Q: What does PBEsol give for VNbC2 in R-3m, no. 166?
A: The electron-phonon resistivity at 300 K is 32 μΩ-cm.

Q: What does r2SCAN give for LaNiBN in P4/nmm, no. 129 (remark: without LO-TO splitting)?
A: The maximum zone-center phonon frequency (no LO-TO splitting) is 985 cm⁻¹.

Task: estimate the HISS result for KLi2F3 in Immm, no. 71 (+1.6% biaxial strain in the (010) plane, other dimensions held) (remark: without LO-TO splitting).
Answer: maximum zone-center phonon frequency (no LO-TO splitting) 457 cm⁻¹

Q: What does LDA (VWN)+SOC give for Mg2Y3Sn in P-3m1, no. 164?
A: The electronic density of states near the Fermi level (within about 0.2 eV) is 0.781 states/eV per atom.

Q: What does r2SCAN give for SrGaP in P4/nmm, no. 129?
A: The lowest zone-center optical phonon frequency (negative if imaginary) is -62.63 cm⁻¹.

Task: estimate the vdW-DF-C09 result for Ta3TiV2C6 in P3m1, no. 156.
Answer: electronic density of states near the Fermi level (within about 0.4 eV) 0.401 states/eV per atom

Task: estimate the PBEsol result for Cu2IrMg in P4/mmm, no. 123.
Answer: V/N 13 Å³/atom

Task: estimate the HSE06 result for ordered Cd0.5Hg0.25Zn0.25Se in P3m1, no. 156.
Answer: computed min. direct gap 1.040 eV

Q: What does r2SCAN give for CaScNi2As2 in P-3m1, no. 164 (on the lattice of CaYNi2As2)?
A: The electronic density of states near the Fermi level (within about 0.2 eV) is 0.510 states/eV per atom, the orientationally averaged unscreened plasma frequency is 3.457 eV, the ħω_p,ab is 4.220 eV, the c-axis unscreened plasma energy is 0.478 eV, the orientation-averaged ρλ product is 22.80 10⁻¹⁶ Ω m² and the (ρλ)_ab is 15.64 10⁻¹⁶ Ω m².

Q: What does PBEsol+DMFT give for Mn3ZnS2Te2 in R3m, no. 160 (remark: not the ground state)?
A: The largest long-lived d-shell local moment in the paramagnetic state is 4.834 μ_B and the largest instantaneous d-shell magnetic moment is 4.851 μ_B.

Task: estimate the PET-OMAD-S (machine-learned potential) result for ordered In0.5Ga0.5Sb in P3m1, no. 156.
Answer: elastic tensor component C44 18.65 GPa, polycrystalline Poisson's ratio ν (Hill average) 0.291, estimated Vickers hardness (empirical correlation) 3.195 GPa, longitudinal wave velocity of the polycrystalline aggregate 3.573 km s⁻¹, v_t (polycrystal) 1.938 km s⁻¹ and elastic-constant Debye temperature T_D 203.8 K

Task: estimate the r2SCAN result for ordered Mg0.4Cd0.6Se in I-4m2, no. 119 (-0.5% biaxial strain in the (001) plane).
Answer: strain component in the direction normal to (001) 0.710 %